Calculations on the reaction CH3NC(CH3)O* + O* → CH3NC(CH2)O* + OH* on Ru(10-11) with harmonic transition-state theory on r2SCAN+rVV10//rev-vdW-DF2 (remark: the same calculation in rev-vdW-DF2 missed its lab check on barriers; the barrier may be too low, as DFT didn't follow the whole path) yield a log10 of the forward rate constant in s⁻¹ (200 °C, per site at unit coverages) of 0.9, a log10 of the forward rate constant in s⁻¹ (300 °C, per site at unit coverages) of 2.9, a log10 of the forward rate constant in s⁻¹ (400 °C, per site at unit coverages) of 4.3 and a log10 of the backward rate constant in s⁻¹ (300 °C, per site at unit coverages) of 5.0.